DFT results

[GGA-PBEsol] CuIrAl10 (space group Pmmm, no. 47): average DOS within approximately ±0.4 eV of the Fermi level = 0.340 states/eV per atom